GGA-PBEsol run on omega-WB₂, neutral vacant tungsten site, B-rich environment, 48 atoms per supercell finished: ΔE_f = 1.3 eV